Computed values

1. the gas-phase dissociative ionization e⁻ + AlMe(NEtMe) → Al(NEtMe) + CH3⁺ + 2 e⁻: r2SCAN-D4//ωB97X-D3(BJ) (remark: not checked against measurements) thermochemical threshold at 0 K 11.91 eV
2. the gas-phase dissociative ionization e⁻ + Ni(C2H4)(CO)2 → Ni(CO)2 + C2H4⁺ + 2 e⁻: r2SCAN-D4//ωB97X-D3(BJ) (remark: not checked against measurements) thermochemical threshold at 0 K 11.81 eV